Within detailed balance with unit sticking on RPBE//rev-vdW-DF2, AlBr adsorbed on Al-terminated D023-ZrAl3(110) (remark: the same calculation in rev-vdW-DF2 missed its lab check on binding energies; some starts fell apart, so it may be short-lived) is found to have a log₁₀ of the desorption rate coefficient in s⁻¹ at 200 °C of -0.9, a log₁₀ of the desorption rate coefficient in s⁻¹ at 300 °C of 2.0 and a log₁₀ of the desorption rate coefficient in s⁻¹ at 400 °C of 4.0. Within harmonic transition-state theory on rev-vdW-DF2, the reaction Ir(hfac)(CO)2* → Ir(CF3C(O)CC(CF3)O)(CO)2* + H* on Ir(111) precovered with 11.2 Al per nm² (1.61 nm² cell, hfac: hexafluoroacetylacetonate) (remark: this method missed its lab check on clean surfaces' barriers; the surface itself rearranges; the layer rearranges into a higher form than its reference, and a lower one may exist; the search may have missed a lower arrangement of the layer; only an estimate, as no saddle converged; may be too fast, as any rise to the separated fragments isn't counted; further bonds break past the saddle) is found to have a log10 of the probability of reaction per surface impingement from the gas at 300 °C of 0.0.